Calculated properties

Compound & Symmetry & System & Functional & Result \\
\hline
cubic barium strontium oxide (BaSr$_2$O) & Fd$\bar{3}$m, No. 227 & K incorporated on the Sr sublattice, 1 in every 16 substituted & PBEsol & calculated energy of the lowest unoccupied state relative to the highest occupied state 0.000 eV \\
trigonal gallium aluminum nitride (GaAl$_5$N$_6$) & P3m1, No. 156 & C incorporated on the N sublattice (site 5 of 6), x_C = 16.7% & LDA & calculated energy of the lowest unoccupied state relative to the highest occupied state 0.000 eV \\
Nb2CSTe & P3m1 & As substituting for Te, 1 in 7 & BEEF-vdW & calculated energy of the lowest unoccupied state relative to the highest occupied state 0.000 eV \\
orthorhombic Al$_7$P$_6$As & Imm2, No. 44 & neutral missing P atom (site 1 of 3), 28 atoms per supercell & PBEsol & calculated energy of the lowest unoccupied state relative to the highest occupied state 0.000 eV \\
tetragonal indium gallium antimonide (In$_3$Ga$_5$Sb$_8$) & P$\bar{4}$m2, No. 115 & Cd incorporated on the In sublattice (site 2 of 2), 1 in every 6 substituted & PBEsol & calculated energy of the lowest unoccupied state relative to the highest occupied state 0.000 eV \\
manganese sulfide (MnS$_2$) & - & neutral missing Mn atom in a sheet, 36 atoms per supercell & PBEsol & calculated energy of the lowest unoccupied state relative to the highest occupied state 0.000 eV \\
monoclinic WO$_3$ & P2$_1$/c, No. 14 & La incorporated on the W sublattice (site 2 of 2), 1 in every 8 substituted & PBEsol & calculated energy of the lowest unoccupied state relative to the highest occupied state 0.185 eV \\
Sb3Te2S & P-3m1 & neutral Te vacancy (site 1 of 2), 48-atom cell & HSE06+D3(BJ) & calculated energy of the lowest unoccupied state relative to the highest occupied state 0.129 eV \\
wurtz-stannite MgCu$_2$SiS$_4$ & - & Re incorporated on the Si sublattice, 1 in every 4 substituted & TASK & calculated energy of the lowest unoccupied state relative to the highest occupied state 0.272 eV \\
monoclinic magnesium cadmium mercury telluride (MgCd$_6$HgTe$_8$) & Pm, No. 6 & Bi incorporated on the Te sublattice (site 7 of 8), 1 in every 16 substituted & HSE12s & calculated energy of the lowest unoccupied state relative to the highest occupied state 0.000 eV \\
YGe2TaO8 & I-4 & neutral Ge vacancy (site 2 of 2), 24-atom cell & PBEsol & calculated energy of the lowest unoccupied state relative to the highest occupied state 0.000 eV \\
monoclinic Ba$_2$GeAs$_2$ & P2$_1$/c, No. 14 & In incorporated on the Ge sublattice, 1 in every 8 substituted & DD-PBE0 & calculated energy of the lowest unoccupied state relative to the highest occupied state 0.388 eV; net magnetic moment of the simulation cell (spin only) 1 μB; maximum local spin moment 0.082 μB \\
RbNbS3 & Cm & As substituting for S (site 3 of 4), 1 in 18 & HSE06 & calculated energy of the lowest unoccupied state relative to the highest occupied state 1.136 eV; net magnetic moment of the simulation cell (spin only) 1 μB; maximum local spin moment 0.436 μB \\
CdSnP$_2$ chalcopyrite & - & Pt incorporated on the Sn sublattice, 1 in every 8 substituted & r²SCAN & calculated energy of the lowest unoccupied state relative to the highest occupied state 0.000 eV \\
tetragonal cesium palladium mercury bromide (Cs$_2$PdHgBr$_6$) & I4/mmm, No. 139 & S incorporated on the Br sublattice (next to 1 Pd), 1 in every 24 substituted & WC & calculated energy of the lowest unoccupied state relative to the highest occupied state 0.124 eV \\
rhombohedral scandium gallium aluminum nitride (Sc$_2$GaAl$_2$N$_5$) & R3m, No. 160 & Cd incorporated on the Al sublattice (site 2 of 2), 1 in every 8 substituted & r²SCANh & calculated energy of the lowest unoccupied state relative to the highest occupied state 0.000 eV; net magnetic moment of the simulation cell (spin only) 1 μB; maximum local spin moment 0.104 μB \\
orthorhombic W$_2$SSe$_3$ & Imm2, No. 44 & neutral native W interstitial, 24 atoms per supercell & HSE06 & calculated energy of the lowest unoccupied state relative to the highest occupied state 0.000 eV \\
trigonal Ga$_6$N$_2$P$_3$As & P3m1, No. 156 & neutral missing As atom, 48 atoms per supercell & r²SCAN & calculated energy of the lowest unoccupied state relative to the highest occupied state 0.000 eV \\
orthorhombic AgNCO & Cmcm, No. 63 & Fe incorporated on the Ag sublattice, 1 in every 8 substituted & DD-RSH-CAM & calculated energy of the lowest unoccupied state relative to the highest occupied state 1.189 eV; net magnetic moment of the simulation cell (spin only) 3 μB; maximum local spin moment 3.233 μB \\
monoclinic indium gallium aluminum phosphide (In$_4$GaAl$_3$P$_8$) & Pm, No. 6 & neutral missing Al atom (site 1 of 3), 32 atoms per supercell & HSE06 & calculated energy of the lowest unoccupied state relative to the highest occupied state 0.000 eV \\
orthorhombic CdSnPAs & I2$_1$2$_1$2$_1$, No. 24 & - & optB88-vdW & calculated energy of the lowest unoccupied state relative to the highest occupied state 0.087 eV \\
1T-TiS$_2$ & P$\bar{3}$m1, No. 164 & Se incorporated on the Ti sublattice, 1 in every 9 substituted & LDA & calculated energy of the lowest unoccupied state relative to the highest occupied state 0.109 eV \\
BeGePAs & I212121 & neutral P vacancy, 64-atom cell & DD-r²SCANH & calculated energy of the lowest unoccupied state relative to the highest occupied state 0.573 eV; net magnetic moment of the simulation cell (spin only) 1 μB; maximum local spin moment 0.118 μB \\
monoclinic BiSBr & P2$_1$/m, No. 11 & neutral missing Bi atom, 24 atoms per supercell & RS-DDH & calculated energy of the lowest unoccupied state relative to the highest occupied state 1.068 eV; net magnetic moment of the simulation cell (spin only) 1 μB; maximum local spin moment 0.247 μB \\
åkermanite-type Sr$_2$CuSi$_2$O$_7$ & - & Li incorporated on the Cu sublattice, 1 in every 4 substituted & HSE06 & calculated energy of the lowest unoccupied state relative to the highest occupied state 0.000 eV; net magnetic moment of the simulation cell (spin only) 4 μB; maximum local spin moment 0.898 μB \\
O1-NiO$_2$ & P$\bar{3}$m1, No. 164 & Ru incorporated on the Ni sublattice, 1 in every 9 substituted & rev-vdW-DF2 & calculated energy of the lowest unoccupied state relative to the highest occupied state 0.000 eV \\
8H-ZnS & - & I incorporated on the S sublattice (site 1 of 4), 1 in every 32 substituted & CAM-B3LYP & calculated energy of the lowest unoccupied state relative to the highest occupied state 0.000 eV \\
triclinic CuZn$_2$P$_2$O$_8$ & P$\bar{1}$, No. 2 & Hg incorporated on the Zn sublattice, 1 in every 4 substituted & HSE06 & calculated energy of the lowest unoccupied state relative to the highest occupied state 3.633 eV; net magnetic moment of the simulation cell (spin only) 2 μB; maximum local spin moment 0.779 μB \\
tetragonal barium lutetium oxide (Ba$_2$Lu$_2$O$_5$) & P4/mmm, No. 123 & Cl incorporated on the O sublattice (6-fold site), 1 in every 20 substituted & PBEsol & calculated energy of the lowest unoccupied state relative to the highest occupied state 0.000 eV \\
trigonal gallium aluminum arsenide (GaAlAs$_2$) & P3m1, No. 156 & Si incorporated on the Al sublattice (site 3 of 3), 1 in every 9 substituted & LDA & calculated energy of the lowest unoccupied state relative to the highest occupied state 0.000 eV \\
ScAgH4Cr2O10 & P-1 & neutral O vacancy (site 3 of 5), 36-atom cell & HSE06 & calculated energy of the lowest unoccupied state relative to the highest occupied state 2.208 eV; net magnetic moment of the simulation cell (spin only) 2 μB \\
SnGe15 & Amm2 & neutral Ge vacancy (site 9 of 11), 32-atom cell & HSE06 & calculated energy of the lowest unoccupied state relative to the highest occupied state 0.000 eV \\